Compound & Space group & Method & Magnetic moment [μB per atom] \\
\hline
NaLi2VO4 & Pmn2_1 & r2SCAN+rVV10 & 0.00 \\